monoclinic hafnium oxide, Se dopant on an O site, on the O site with 3 Hf neighbours at a mean 2.08 Å, net spin 0 μB at charge +2 and 1 μB at charge +1 | DD-r²SCAN (remark: it has rearranged away from the named sites; a lower electronic state was found; one charge is never the lowest (negative U); such barriers missed their lab check, and real ones can be far lower) | ΔEb for e⁻ capture (Marcus), initial charge state +2 0.30 eV
alpha-quartz silica [P3221], vacancy–Sn complex (V_{O}–Sn_{Si}), net spin 1 μB at charge +1 and 0 μB at charge 0 | DD-r²SCAN (remark: one charge is never the lowest (negative U); one vibration describes it poorly; other motions may carry the capture; such barriers missed their lab check, and real ones can be far lower) | ΔEb for e⁻ capture (Marcus), initial charge state +1 2.02 eV